{"compound": "cubic potassium antimonide", "space_group": "No. 225", "method": "GGA-PBEsol", "remark": "without LO-TO splitting", "highest zone-center phonon [cm-1]": 117}
{"compound": "SnCuO2", "space_group": "P4mm", "method": "PBE+D3(BJ)", "remark": "doubtful: it relaxed to a cell whose proportions differ from the given one's by over 8%; without LO-TO splitting", "highest zone-center phonon [cm-1]": 529}
{"compound": "MgAg2", "space_group": "No. 71", "system": "-0.75% uniaxial strain along [001]", "method": "r²SCAN", "remark": "without LO-TO splitting", "highest zone-center phonon [cm-1]": 221}
{"compound": "stannous oxide", "space_group": "No. 31", "system": "+1% uniaxial strain along [001]", "method": "PBE+D3(BJ)", "remark": "without LO-TO splitting", "highest zone-center phonon [cm-1]": 466}